DFT results

- magnesium zinc scandium selenide MgZnSc4Se8 (F-43m, #216), ε_biax = +1% in the (001) plane, all other strains zero: MACE-MPA-0 (machine-learned potential) E(ε) − E(0) 1.872 meV atom⁻¹, average in-plane stress (tensile positive) 1.184 GPa
- potassium titanium nitride K2TiN2 (P-3m1, #164), +2.4% biaxial strain parallel to (0001): PET-OMat-S (machine-learned potential) E(ε) − E(0) 10.96 meV atom⁻¹, average in-plane stress (tensile positive) 3.654 GPa
- intermetallic Mo2Ru7Co3 (Pm, #6), sheared by +6.75% between the [100] and [010] axes: SevenNet-0 (machine-learned potential) E(ε) − E(0) 4.650 meV atom⁻¹, τ 1.782 GPa
- intermetallic RuRhCo6 (Pmm2, #25), +2% biaxial strain parallel to (001): PET-OMat-S (machine-learned potential) E(ε) − E(0) 10.49 meV atom⁻¹, average in-plane stress (tensile positive) 6.944 GPa
- MgGeN2 (R-3m, #166), uniaxially strained by -0.5% along [1-100]: r²SCAN+D3(BJ) E(ε) − E(0) 0.323 meV atom⁻¹, uniaxial stress (tension positive) -2.237 GPa
- CSi7 (P-4m2, #115), uniaxially strained by +1.5% along [110]: MEAM (force field) E(ε) − E(0) 1.651 meV atom⁻¹, uniaxial stress (tension positive) 2.013 GPa
- LiNbO3-type ZnTiO3, sheared by +2.25% between the [0001] and [1-100] axes: DFT (r2SCAN) E(ε) − E(0) 1.114 meV atom⁻¹, τ 1.591 GPa
- Co2CrGaO6 (R3), +1.6% biaxial strain in the (0001) plane, other dimensions held: MACE-MPA-0 (machine-learned potential) E(ε) − E(0) 2.409 meV atom⁻¹, average in-plane stress (tensile positive) 3.663 GPa
- barium calcium copper phosphide BaCaCu8P4 (C2/m, #12), +0.75% biaxial strain parallel to (100): PET-OMat-S (machine-learned potential) E(ε) − E(0) 0.790 meV atom⁻¹, average in-plane stress (tensile positive) 1.024 GPa
- φ-AgIn2 (I4/mcm, #140), uniaxially strained by -0.75% along [001]: DFT (LDA) (remark: doubtful: the k-mesh, or the interpolation on it, may be too coarse) E(ε) − E(0) 0.301 meV atom⁻¹, uniaxial stress (tension positive) -0.349 GPa
- Cu2HfTe3 (C2/m), -3.6% uniaxial strain along [100], other dimensions held: BEEF-vdW E(ε) − E(0) 9.396 meV atom⁻¹, uniaxial stress (tension positive) -3.297 GPa
- Ag4Ge2S4TeSe (Cm, #8), -1% biaxial strain parallel to (001): DFT (PBEsol) E(ε) − E(0) 1.334 meV atom⁻¹, average in-plane stress (tensile positive) -0.795 GPa
- AgZnIn2 (R-3m), +2.4% biaxial strain in the (0001) plane: PET-OMAD-S (machine-learned potential) E(ε) − E(0) 4.940 meV atom⁻¹, average in-plane stress (tensile positive) 1.562 GPa
- Si (Ia-3, #206), +3.6% strain along the [001] axis, no transverse cell relaxation: HISS E(ε) − E(0) 14.62 meV atom⁻¹, uniaxial stress (tension positive) 7.137 GPa
- intermetallic Ag3CuRu2 (Amm2, #38), -1.5% biaxial strain parallel to (001): CHGNet 0.3.0 (machine-learned potential) E(ε) − E(0) 4.477 meV atom⁻¹, average in-plane stress (tensile positive) -3.119 GPa
- intermetallic TiCoCu (I4mm, #107), +1.6% biaxial strain parallel to (001): MACE-MPA-0 (machine-learned potential) E(ε) − E(0) 5.938 meV atom⁻¹, average in-plane stress (tensile positive) 4.531 GPa